Computed values

[r2SCAN meta-GGA] Sc2Pd3Cu2 (space group C2/m): average Sc Bader charge = 1.59 e, average Pd Bader charge = -0.75 e, average Cu Bader charge = -0.46 e
[r2SCAN meta-GGA] LaY5Ag6 (space group Cmmm): average La Bader charge = 1.30 e, average Y Bader charge = 1.59 e, average Ag Bader charge = -1.54 e
[r²SCAN+rVV10] AgCu2SnTe4 (space group I-42m): average Ag Bader charge = 0.10 e, average Cu Bader charge = 0.22 e, average Sn Bader charge = 0.75 e, average Te Bader charge = -0.32 e
[r2SCAN meta-GGA] Ti2NbPd (space group P4/mmm): average Ti Bader charge = 1.05 e, average Nb Bader charge = -0.65 e, average Pd Bader charge = -1.45 e
[r2SCAN meta-GGA] Sr2Ag17 (space group R-3m): average Sr Bader charge = 1.44 e, average Ag Bader charge = -0.17 e
[r2SCAN meta-GGA] Ca3Sn2 (space group P4/mbm): average Ca Bader charge = 1.28 e, average Sn Bader charge = -1.91 e
[r²SCAN+rVV10] USn2S5 (space group C2/c): average U Bader charge = 2.16 e, average Sn Bader charge = 1.19 e, average S Bader charge = -0.91 e
[r2SCAN meta-GGA] CaSeO3 (space group P2_1): average Ca Bader charge = 1.65 e, average Se Bader charge = 2.06 e, average O Bader charge = -1.24 e